AgZnGa2 (Pmna)
functional: r2SCAN
permittivity at 633 nm (ε1): -33
permittivity at 633 nm (ε2): 30

Mg2CuAu3 (Cmmm)
functional: r2SCAN
permittivity at 633 nm (ε1): -20
permittivity at 633 nm (ε2): 14

ScIrSn (P63/mmc)
functional: r2SCAN
permittivity at 633 nm (ε1): 3.7
permittivity at 633 nm (ε2): 17

Zr5AgSn3 (P63/mcm)
functional: r2SCAN
permittivity at 633 nm (ε1): 2.7
permittivity at 633 nm (ε2): 18

Sr2Pd3InGe4 (P-4m2)
functional: r2SCAN
permittivity at 633 nm (ε1): -5.0
permittivity at 633 nm (ε2): 13

Hf2TiRh (P4/mmm)
functional: r2SCAN
permittivity at 633 nm (ε1): -4.4
permittivity at 633 nm (ε2): 26

Hf3Zr2Sn (Cmmm)
functional: r2SCAN
permittivity at 633 nm (ε1): -0.88
permittivity at 633 nm (ε2): 17

Ba2Ir2Ge2B (C2/m)
functional: r2SCAN
permittivity at 633 nm (ε1): 4.3
permittivity at 633 nm (ε2): 10

Co5SiB2 (I4/mcm)
functional: r2SCAN
permittivity at 633 nm (ε1): 0.67
permittivity at 633 nm (ε2): 21

CaLaY2Te4 (P2/m)
functional: r2SCAN+rVV10
permittivity at 633 nm (ε1): 0.18
permittivity at 633 nm (ε2): 2.6

Sc2ZrSn (P4/mmm)
functional: r2SCAN
permittivity at 633 nm (ε1): 1.1
permittivity at 633 nm (ε2): 12

Hf2ZrO (Pnna)
functional: r2SCAN
permittivity at 633 nm (ε1): 4.6
permittivity at 633 nm (ε2): 19

Sc4NiGa (P21/m)
functional: r2SCAN
permittivity at 633 nm (ε1): -0.27
permittivity at 633 nm (ε2): 18

NbVAl2 (P4/mmm)
functional: r2SCAN
permittivity at 633 nm (ε1): -5.8
permittivity at 633 nm (ε2): 21

Y5Te (P4/mmm)
functional: r2SCAN
permittivity at 633 nm (ε1): 0.66
permittivity at 633 nm (ε2): 14

La2Ge3 (Immm)
functional: r2SCAN
permittivity at 633 nm (ε1): -0.94
permittivity at 633 nm (ε2): 22